DFT results

Compound  Space group  Functional  Bare plasma frequency ω$_{pl}$ [eV]  Fermi velocity v$_F$ (rms) [×10⁵ m/s]  Product of resistivity and mean free path [×10⁻¹⁶ Ω m²]  Minimum plasma frequency [eV]  Plasma frequency along the direction where it is highest [eV]  ρλ along the most favorable axis [×10⁻¹⁶ Ω m²]
Pd$_4$Zr$_2$HfAs$_4$  #6  DFT (r2SCAN)  0.99  2.67  144  0.74  1.10  106
AgPtRh$_2$Ba$_6$  #146  DFT (r2SCAN)  2.20  3.22  34.0  1.95  2.63  24.5
Hf3NiPt2Zn3  P-62m  DFT (r2SCAN)  3.76  4.06  15.6  2.91  5.05  9.66
ZnCuSr  #12  DFT (r2SCAN)  4.21  5.15  16.0  2.80  4.89  12.3